Computed values

Q: What does rev-vdW-DF2 give for solid Gd(thd)3(bipy) (molecular solid, P-1, 2 f.u. per primitive cell, assumed isostructural with the dysprosium analogue) (remark: this method missed its lab check on differences between like compounds; probably too high, as the crystal has no thermal expansion or disorder)?
A: The entropy change on sublimation at 298 K and 1 bar is 346 J/(mol K).

Task: estimate the rev-vdW-DF2 result for solid CB4F6O (SMILES [O+]#C[B-](B(F)F)(B(F)F)B(F)F) (crystal of discrete molecules packed in P21/c, 8 f.u. in the primitive cell) (remark: this method missed its lab check on differences between like compounds; probably too high, as the crystal has no thermal expansion or disorder).
Answer: entropy change on sublimation at 298 K and 1 bar 211 J/(mol K)